Simulation summary

compound  functional  remark  energy of dissociation at 0 K [eV]
the gas-phase dissociation MoCp(allyl)⁺ → Mo(allyl) + Cp⁺  ωB97M-V//ωB97X-D3(BJ)  not checked against measurements; a ground state's spin is unsure  6.64